Computed values

[B3LYP] SnGeTi4O12 (C2, #5): calculated smallest direct gap = 5.479 eV
[HSE06@PBE] Sr2HfZrO6 (I4/m), -1% biaxial strain in the (001) plane: calculated smallest direct gap = 5.765 eV